First-principles data

When Au on W's site in amorphous W36Si14N50 (mean over sites) is calculated with r²SCAN (remark: not checked against measurements; a learned potential made the glass; some hops differ from the host atom's; only 1 site gave a value; sites were chosen for an easy hop of the host's atom), the ΔQ relative to W self-diffusion (ΔE_m − E_b, vacancy mechanism, E_b > 0 for attraction) is -0.72 eV.